| compound | space group | system | method | remark | result |
|---|---|---|---|---|---|
| low quartz (SiO2) | - | (Vac_{O}–H_{i}) defect complex, net magnetization 0 μB (q = +3), 1 μB (q = +2) | DD-r²SCAN | one charge is never the lowest (negative U); the pair isn't bound at some charges; an unsure charge correction | mass-weighted atomic displacement between the relaxed +3 and +2 charge states 4.04 amu^½ Å; maximum atomic displacement between charge states +3 and +2 0.39 Å |
| A-type La2O3 | - | point defect Sr_{La}, net magnetization 2 μB (q = +1), 1 μB (q = 0) | DD-r²SCAN | the same atoms are lower as another defect | mass-weighted atomic displacement between the relaxed +1 and 0 charge states 3.86 amu^½ Å; maximum atomic displacement between charge states +1 and 0 0.17 Å |
| AlN | - | point defect Au_{Al}, net magnetization 2 μB (q = 0), 1 μB (q = -1) | HISS | - | mass-weighted atomic displacement between the relaxed 0 and -1 charge states 2.02 amu^½ Å; maximum atomic displacement between charge states 0 and -1 0.13 Å |
| HfZrO4 | Pc | point defect F_{O}, on the O sublattice with 1 Hf and 2 Zr neighbours, average bond length 2.11 Å, total magnetization 0 μB for q = +1 and 1 μB for q = 0, in a metastable structure at q = +1 | r²SCAN | - | mass-weighted atomic displacement between the relaxed +1 and 0 charge states 1.57 amu^½ Å; maximum atomic displacement between charge states +1 and 0 0.15 Å |
| 4H-SiC | - | (B_{C}–Mg_{Si}) defect complex, on the quasi-cubic site of C and the quasi-cubic site of Si, net spin 1 μB at charge +2 and 2 μB at charge +1 | DD-r²SCAN | it has rearranged away from the named sites; one charge is never the lowest (negative U); the same atoms are lower as another defect | mass-weighted atomic displacement between the relaxed +2 and +1 charge states 1.41 amu^½ Å; maximum atomic displacement between charge states +2 and +1 0.15 Å |
| sapphire (Al2O3) | - | (F_{O}–Vac_{O}) defect complex, net magnetization 1 μB (q = +2), 0 μB (q = +1) | DD-r²SCAN | the pair isn't bound at some charges | mass-weighted atomic displacement between the relaxed +2 and +1 charge states 1.94 amu^½ Å; maximum atomic displacement between charge states +2 and +1 0.22 Å |
| interstitial O near the interface of HfO2/SiO2 on Si(001) | - | upper (001) Si/SiO2 face, interface 1, 0.8 Å into Si, bonded to 2 Si (charge 0) or 2 Si (charge -2) | HSE | one site in one model; the defect moves or rebonds away from this site; not converged with the cell's size; its depth differs with its charge; this method missed its lab check; includes rebonding | ΔQ between the relaxed geometries of charge states 0 and -2 22.8 amu^½ Å |
| β-Ga2O3 | - | point defect Ca_{Ga}, 6-coordinate Ga site, mean Ga–O bond length 2.00 Å, spin-only moments 2 μB (charge +1) and 1 μB (charge 0), charge 0 in a higher-lying local minimum | DD-r²SCAN | - | mass-weighted atomic displacement between the relaxed +1 and 0 charge states 2.85 amu^½ Å; maximum atomic displacement between charge states +1 and 0 0.23 Å |
| diamond cubic Si | Fd-3m | Sb on Si's site next to interstitial Si, net spin 1 μB at charge 0 and 0 μB at charge -1 | r²SCAN | it has rearranged away from the named sites | mass-weighted atomic displacement between the relaxed 0 and -1 charge states 0.94 amu^½ Å; maximum atomic displacement between charge states 0 and -1 0.06 Å |
| β-Si3N4 | - | (Vac_{N}–H_{i}) defect complex, 3-coordinate N site, mean N–Si bond length 1.73 Å, spin-only moments 1 μB (charge +1) and 0 μB (charge 0), charge +1 in a higher-lying local minimum | DD-r²SCAN | one charge is never the lowest (negative U) | mass-weighted atomic displacement between the relaxed +1 and 0 charge states 2.86 amu^½ Å; maximum atomic displacement between charge states +1 and 0 0.35 Å |
| germanium vacancy close to the Ge(001)/GeO2 interface | - | 0.1 Å from interface 2 in a-GeO2, coordinated by 1 Ge and 3 O | HSE | one site in one model; one charge is only metastable; includes a wider rearrangement of the stack; not converged with the cell's size; this method missed its lab check; includes rebonding | ΔQ between the relaxed geometries of charge states +2 and 0 24.6 amu^½ Å |
| GaN | - | (B_{Ga}–Li_{Ga}) defect complex, net magnetization 0 μB (q = 0), 1 μB (q = -1) | HISS | the same atoms are lower as another defect | mass-weighted atomic displacement between the relaxed 0 and -1 charge states 4.90 amu^½ Å; maximum atomic displacement between charge states 0 and -1 0.67 Å |
| monoclinic ZrO2 | P2_1/c | point defect N_{O}, on O bonded to 3 Zr at 2.09 Å on average, magnetization 0 μB per cell at charge +5 and 1 μB per cell at charge +4 | DD-r²SCAN | it has rearranged away from the named sites | mass-weighted atomic displacement between the relaxed +5 and +4 charge states 2.25 amu^½ Å; maximum atomic displacement between charge states +5 and +4 0.24 Å |
| MgO | Fm-3m | Co on Mg's site, net spin 0 μB at charge +1 and 1 μB at charge 0, in a metastable form at charge 0 | r²SCAN | the spin is unsure; a lower electronic state was found | mass-weighted atomic displacement between the relaxed +1 and 0 charge states 1.42 amu^½ Å; maximum atomic displacement between charge states +1 and 0 0.16 Å |
| ferroelectric orthorhombic HfO2 | - | point defect Zr_{Hf}, net magnetization 0 μB (q = 0), 1 μB (q = -1) | DD-r²SCAN | - | mass-weighted atomic displacement between the relaxed 0 and -1 charge states 1.89 amu^½ Å; maximum atomic displacement between charge states 0 and -1 0.18 Å |
| Al_Zr near the a-ZrO2/a-Al2O3 interface | - | at a depth of 4.7 Å in amorphous ZrO2 from interface 1, 6-fold coordinated by O | HSE | one site in one model; involves a charge at which the stack's own anions bond to each other; not converged with the cell's size; this method missed its lab check; includes rebonding | ΔQ between the relaxed geometries of charge states +1 and -1 14.3 amu^½ Å |